| Crystal | Symmetry | System | Functional | Result |
|---|---|---|---|---|
| NaMnAlO4 | Pmmn | (010) surface | r²SCAN | surface energy 0.62 J/m² |
| Ge3Si | P3m1 | - | HSE06 | calculated band gap 0.69 eV |
| Zr3Ti2Si3 | Pnma | (210) surface | r²SCAN | work function 3.32 eV |
| hexagonal ErAgSn | P6_3mc | - | r²SCAN | volume 23.2 Å³ per atom |